First-principles data

According to transition-state theory on optB88-vdW//r2SCAN+rVV10, TaCl5 adsorbed on a full inhibitor layer of (dimethylamino)trimethylsilane (bound by SiMe3(NMe2) + H* → SiC3H9* + C2H7N; 2.8 per nm²), less one molecule per cell, on a-SiO₂ with a surface OH coverage of 4.1 per nm² (1.45 nm² surface unit cell, gas-phase pressure of 10 Pa) (remark: not checked against measurements; one patch of a glass that a learned potential made; the slab has a lower form; with estimated vibrations) has a log10 of the equilibrium fractional coverage by the intact molecule at 400 °C, ignoring reactions of -6.7. At the transition-state theory on rev-vdW-DF2//r2SCAN+rVV10 level, tricarbonyl(trimethylenemethane)ruthenium adsorbed on a full inhibitor layer of butanethiol (bound by BuSH → C4H9S* + ½ H2; 5.9 per nm²), less one molecule per cell, on clean Mo(110) surface (1.54 nm² surface unit cell, gas-phase pressure of 10 Pa) (remark: not checked against measurements; with estimated vibrations) shows a log10 of the equilibrium fractional coverage by the intact molecule at 250 °C, ignoring reactions of -11.2. According to transition-state theory on optB88-vdW//r2SCAN+rVV10, bis(acetylacetonato)dioxomolybdenum adsorbed on β-Si₃N₄(0001) surface with OH and NH densities of 6.0 and 6.0 nm⁻², respectively (1.50 nm² surface unit cell, gas-phase pressure of 10 Pa) (remark: not checked against measurements; the slab has a lower form) has a log10 of the equilibrium fractional coverage by the intact molecule at 250 °C, ignoring reactions of -1.4. At the transition-state theory on rev-vdW-DF2//r2SCAN+rVV10 level, bis(ethylcyclopentadienyl)ruthenium adsorbed on a full inhibitor layer of thiophene (bound by thiophene → C4H4S*; 2.5 per nm²) on bare Ru(0001) (1.57 nm² cell, gas at 10 Pa) (remark: not checked against measurements; with estimated vibrations) shows a log10 of the equilibrium fractional coverage by the intact molecule at 250 °C, ignoring reactions of -6.8. According to transition-state theory on optB88-vdW//r2SCAN+rVV10, TaCl5 adsorbed on a full inhibitor layer of (dimethylamino)trimethylsilane (bound by SiMe3(NMe2) → SiC5H14N* + ½ H2; 2.0 per nm²) on clean W(110) surface (1.48 nm² surface unit cell, gas-phase pressure of 10 Pa) (remark: not checked against measurements; it binds more strongly between the inhibitors; with estimated vibrations) has a log10 of the equilibrium fractional coverage by the intact molecule at 400 °C, ignoring reactions of -8.6. At the transition-state theory on r2SCAN+rVV10 level, isopropoxodimethylaluminium adsorbed on a full inhibitor layer of acetylacetone (enol) (bound by Hacac + OH* → C5H7O2* + H2O; 3.6 per nm²), less one molecule per cell, on a-Al₂O₃ with a surface OH coverage of 7.2 per nm² (1.11 nm² surface unit cell, gas-phase pressure of 10 Pa) (remark: not checked against measurements; a better pose may have been missed; one patch of a glass that a learned potential made; the slab has a lower form; with estimated vibrations) shows a log10 of the equilibrium fractional coverage by the intact molecule at 250 °C, ignoring reactions of -3.6. According to transition-state theory on optB88-vdW//r2SCAN+rVV10, bis(ethylcyclopentadienyl)ruthenium adsorbed on a full inhibitor layer of benzenethiol (bound by PhSH → C6H5S* + ½ H2; 2.8 per nm²) on clean (100)-oriented TiN surface (1.78 nm² surface unit cell, gas-phase pressure of 10 Pa) (remark: not checked against measurements; with estimated vibrations) has a log10 of the equilibrium fractional coverage by the intact molecule at 250 °C, ignoring reactions of -5.6. At the transition-state theory on optB88-vdW//r2SCAN+rVV10 level, H2O adsorbed on a full inhibitor layer of acetylacetone (enol) (bound by Hacac + OH* → C5H7O2* + H2O; 3.3 per nm²) on a-HfO₂ with a surface OH coverage of 6.7 per nm² (1.19 nm² surface unit cell, gas-phase pressure of 10 Pa) (remark: r2SCAN+rVV10 missed its lab check on layers' densities and losses; one patch of a glass that a learned potential made) shows a log10 of the equilibrium fractional coverage by the intact molecule at 250 °C, ignoring reactions of -3.8. At the transition-state theory on optB88-vdW//r2SCAN+rVV10 level, tetrakis(dimethylamido)hafnium adsorbed on a full inhibitor layer of 1-octanethiol (bound by OctSH → C8H17S* + ½ H2; 6.1 per nm²), less one molecule per cell, on clean Cu(111) surface (1.48 nm² surface unit cell, gas-phase pressure of 10 Pa) (remark: not checked against measurements; with estimated vibrations) shows a log10 of the equilibrium fractional coverage by the intact molecule at 250 °C, ignoring reactions of -8.2.